Calculations on Li incorporated on the Be sublattice in ZnBe3Se3S (No. 31) with r2SCAN+rVV10, against HSE06's band edges yield an acceptor ionisation energy (EA − EV) of 0.58 eV, a distance of the deepest charge transition level from the closer band edge of 0.58 eV, an acceptor-related emission peak energy of 3.14 eV and a classical capture barrier of 11.46 eV.
Calculations on an interstitial Ar atom in BaSi6ON8 (No. 44) with r2SCAN, against HSE06's band edges yield an acceptor ionisation energy (EA − EV) of 4.88 eV.
Calculations on Sb incorporated on the Te sublattice in MgZn2Te2Se (No. 156) with r2SCAN, against HSE06's band edges yield an acceptor ionisation energy (EA − EV) of 0.63 eV, a distance of the deepest charge transition level from the closer band edge of 0.63 eV, an acceptor-related emission peak energy of 1.41 eV and a classical capture barrier of 1.63 eV.
Calculations on Sb incorporated on the Te sublattice in K2CuNbOTe3 (No. 14) with r2SCAN, against HSE06's band edges yield an acceptor ionisation energy (EA − EV) of 1.24 eV and a distance of the deepest charge transition level from the closer band edge of 0.83 eV.
Calculations on Ge on As's site in CsAlAs2SeS4 (P1) with r2SCAN, against HSE06's band edges yield an acceptor ionisation energy (EA − EV) of 1.44 eV and a distance of the deepest charge transition level from the closer band edge of 1.26 eV.
Calculations on Li incorporated on the Be sublattice in ordered BeSe0.5S0.5 (No. 122) with r2SCAN, against HSE06's band edges yield an acceptor ionisation energy (EA − EV) of 0.77 eV and a distance of the deepest charge transition level from the closer band edge of 0.77 eV.
Calculations on Li vacancy in LiMgCdGaO4 (Pc) with r2SCAN, against HSE06's band edges yield an acceptor ionisation energy (EA − EV) of 1.61 eV and a distance of the deepest charge transition level from the closer band edge of 1.61 eV.
Calculations on Ag incorporated on the Cd sublattice in ordered Mg0.8Cd0.2S (No. 82) with r2SCAN+rVV10, against HSE06's band edges yield an acceptor ionisation energy (EA − EV) of 1.69 eV, a distance of the deepest charge transition level from the closer band edge of 1.69 eV, an acceptor-related emission peak energy of 1.91 eV and a classical capture barrier of 2.27 eV.